{"compound": "PtPd2", "space_group": "Cmcm", "method": "EAM (force field)", "energy relative to the I4/mmm ordering [meV per atom]": 17.25}